DFT results

| Crystal | Case | Method | Remark | Defect-induced shift in the Si 2p binding energy of the same atom [eV] |
|---|---|---|---|---|
| SiO2 on Si(001) (model 3) | Si atom (bonded to 1 H at 1.51 Å and 3 Si at 2.35 Å; bonded to the added H; 5.0 Å into the Si from the interface) at a Si vacancy with added 3 H (charge -1; 3.3 Å into the Si from the interface) in a stack | HSE06 ΔSCF | atoms' shifts narrowly missed their lab check; one small model of the interface; the frozen core made Si's shifts 12% too large in test molecules | -0.55 |